At the GGA-PBEsol level, a (10-10) thin film of CuNiSr<sub>2</sub> (about 7 Å thick, orientation given in the ordered crystal's axes, with silver in place of the outermost copper) shows a workfunction of 2.9 eV.

According to HSE, the (110) facet of orthorhombic GaOSc<sub>3</sub> (space group Cmcm, no. 63) (9.5 Å thick layer) has a workfunction of 3.0 eV.

According to HSE06+D3(BJ), a 2D sheet of orthorhombic NbSSe<sub>3</sub>W (space group Pmn2<sub>1</sub>, no. 31) (4-layer stack) (remark: doubtful) has a workfunction of 5.7 eV.

According to BEEF-vdW, the (100) surface of Ag2SbF8 (space group C2/m) (10.0 Å film) has a workfunction of 7.3 eV.

According to r²SCAN, the (010) facet of monoclinic Mo<sub>3</sub>Si<sub>4</sub>Zr<sub>2</sub> (space group P2<sub>1</sub>/c, no. 14) (6.7 Å thick layer) has a workfunction of 3.7 eV.

At the mBEEF level, the (111) facet of cubic Mn<sub>3</sub>Pt (space group Pm-3m, no. 221) (4.1 Å thick layer) (remark: doubtful) shows a workfunction of 4.9 eV.

According to r2SCAN+D4, the (110) facet of monoclinic Al<sub>3</sub>Ga<sub>2</sub>Mg<sub>2</sub> (space group C2/m, no. 12) (11.2 Å thick layer) has a workfunction of 3.7 eV.

At the LDA level, the (100) facet of tetragonal AlCaGePt<sub>2</sub> (space group P4/nmm, no. 129) (8.2 Å thick layer) shows a workfunction of 4.1 eV.

At the SOGGA level, a (001) thin film of GeO<sub>2</sub> (~10 Å thick, outermost O replaced by Te) (remark: doubtful) shows a workfunction of 5.3 eV.

According to TASK, the (100) surface of RhPtNi2 (space group I-4m2) (5.5 Å film) has a workfunction of 4.5 eV.

According to HSE, the (10-11) surface of RuCo6 (space group R-3) (4.1 Å film) (remark: doubtful) has a workfunction of 3.8 eV.

At the LDA level, the (100) surface of WPd2 (space group Immm) (6.9 Å film) shows a workfunction of 4.7 eV.

At the r²SCAN level, a (101) thin film of Ga<sub>3</sub>Nb<sub>5</sub> (slab thickness of about 11 Å) shows a workfunction of 4.0 eV.

According to HSE12s+SOC, the (110) surface of Y4NbN5 (space group I4) (10.6 Å film) has a workfunction of 2.2 eV.

According to r²SCAN, a (100) thin film of Al<sub>2</sub>Mo<sub>2</sub>Ti (about 10 Å thick, orientation given in the ordered crystal's axes, with germanium in place of the outermost aluminum) has a workfunction of 4.4 eV.

According to r²SCAN, the (110) facet of tetragonal Ru<sub>5</sub>ScV<sub>4</sub> (space group P4/mmm, no. 123) (6.4 Å thick layer) has a workfunction of 4.5 eV.

At the r2SCAN+rVV10 level, the (10-10) surface of Zr2Fe3Si (space group P63/mmc) (8.5 Å film) shows a workfunction of 4.0 eV.

According to r2SCAN+SOC, the (100) facet of tetragonal AgBaSn (space group P4/nmm, no. 129) (4.9 Å thick layer) has a workfunction of 2.7 eV.

According to GGA-PBEsol, the (10-10) facet of trigonal Co<sub>4</sub>TaW (space group P-3m1, no. 164) (8.1 Å thick layer) has a workfunction of 4.5 eV.

According to BEEF-vdW, the (001) facet of monoclinic Cu<sub>2</sub>In<sub>5</sub>Sr (space group C2/m, no. 12) (4.0 Å thick layer) has a workfunction of 4.2 eV.

At the r²SCAN level, a (110) thin film of C<sub>5</sub>Ti<sub>6</sub> (~9 Å thick, outermost Ti replaced by Zr) shows a workfunction of 2.3 eV.

According to WC, the (100) surface of La3Zn2Sn2 (space group Immm) (8.9 Å film) has a workfunction of 2.7 eV.

At the SOGGA level, the (100) surface of Au3Ag2In2 (space group C2/m) (9.2 Å film) shows a workfunction of 4.5 eV.

At the PBEsol+SOC level, a (001) film of Fe2Pd6Ag (about 8 Å thick (on the ordered crystal's own axes), with Ni for the outermost Fe) shows a workfunction of 4.9 eV.